Calculated properties

Task: estimate the HSE06 result for a vacancy of Si in 3C-SiC [F-43m] (3C polytype, charge -1, spin 3/2, about Td symmetry, nucleus: C with 4 Si at 1.88 to 1.91 Å, 2.96 Å from the atom with the most spin, mean of 12 alike).
Answer: smallest-magnitude principal value of the ¹³C hyperfine tensor 3.62 MHz, middle principal component of the carbon-13 HFC tensor (ordered by magnitude) 3.64 MHz, principal ¹³C hyperfine coupling constant of largest magnitude 7.23 MHz and core contribution to A_iso(¹³C) -1.13 MHz

Q: What does HSE06 give for the S(Si)-C(i) complex in diamond cubic Si (charge +1, spin 1/2, about Cs symmetry, nucleus: C with 1 S at 1.74 Å and 2 Si at 1.89 Å, part of the defect and with the most spin)?
A: The smallest-magnitude principal value of the ¹³C hyperfine tensor is 20.9 MHz, the middle principal component of the carbon-13 HFC tensor (ordered by magnitude) is 21.5 MHz, the principal ¹³C hyperfine coupling constant of largest magnitude is 180 MHz and the core contribution to A_iso(¹³C) is -63.1 MHz.

Q: What does HSE06 give for the C(Si)-Vac(Si) complex in zinc blende SiGe (an ordered alloy, charge -1, spin 1/2, about Cs symmetry, nucleus: C with 4 Ge at 2.07 to 2.09 Å, part of the defect, 4.51 Å from the atom with the most spin) (remark: the ground state is unsure; may be spin-contaminated; rough, as it's sensitive to the k-mesh)?
A: The smallest-magnitude principal value of the ¹³C hyperfine tensor is -23.5 MHz, the middle principal component of the carbon-13 HFC tensor (ordered by magnitude) is -23.6 MHz, the principal ¹³C hyperfine coupling constant of largest magnitude is -31.3 MHz and the core contribution to A_iso(¹³C) is 2.32 MHz.

Task: estimate the HSE06 result for C on Al's site in α-Al2O3 [R-3c] (charge 0, spin 1/2, about C3 symmetry, nucleus: C with 3 O at 1.40 Å, part of the defect and with the most spin).
Answer: smallest-magnitude principal value of the ¹³C hyperfine tensor 464 MHz, middle principal component of the carbon-13 HFC tensor (ordered by magnitude) 464 MHz, principal ¹³C hyperfine coupling constant of largest magnitude 710 MHz and core contribution to A_iso(¹³C) -86.7 MHz

Q: What does HSE06 give for a Ti(C) center in C [No. 227] (charge -1, spin 1/2, about D2d symmetry, nucleus: C with 4 C at 1.49 to 1.56 Å, 2.57 Å from the atom with the most spin, mean of 8 alike)?
A: The smallest-magnitude principal value of the ¹³C hyperfine tensor is 33.5 MHz, the middle principal component of the carbon-13 HFC tensor (ordered by magnitude) is 33.8 MHz, the principal ¹³C hyperfine coupling constant of largest magnitude is 37.9 MHz and the core contribution to A_iso(¹³C) is -0.24 MHz.

Q: What does HSE06 give for the C(N)-C(Si) complex in β-Si3N4 [No. 176] (charge 0, spin 1/2, on the N site with 3 Si at a mean 1.73 Å, about Cs symmetry, nucleus: C with 1 C at 1.55 Å and 2 Si at 1.86 Å, part of the defect and with the most spin)?
A: The smallest-magnitude principal value of the ¹³C hyperfine tensor is 15.5 MHz, the middle principal component of the carbon-13 HFC tensor (ordered by magnitude) is 16.3 MHz, the principal ¹³C hyperfine coupling constant of largest magnitude is 227 MHz and the core contribution to A_iso(¹³C) is -81.8 MHz.

Task: estimate the HSE06 result for a C(Al) center in wurtzite AlN [No. 186] (charge -2, spin 1/2, about Cs symmetry, nucleus: C with 2 N at 1.53 Å and 2 Al at 2.13 Å, part of the defect and with the most spin) (remark: this charge is never the stable one).
Answer: smallest-magnitude principal value of the ¹³C hyperfine tensor 185 MHz, middle principal component of the carbon-13 HFC tensor (ordered by magnitude) 185 MHz, principal ¹³C hyperfine coupling constant of largest magnitude 401 MHz and core contribution to A_iso(¹³C) -79.7 MHz

Q: What does HSE06 give for the C(O)-C(O) complex in α-quartz SiO2 [No. 154] (charge -1, spin 1/2, about C1 symmetry, nucleus: C with 1 C at 1.48 Å and 2 Si at 1.80 to 1.82 Å, part of the defect, 1.48 Å from the atom with the most spin)?
A: The smallest-magnitude principal value of the ¹³C hyperfine tensor is -7.18 MHz, the middle principal component of the carbon-13 HFC tensor (ordered by magnitude) is -8.39 MHz, the principal ¹³C hyperfine coupling constant of largest magnitude is 91.2 MHz and the core contribution to A_iso(¹³C) is -37.4 MHz.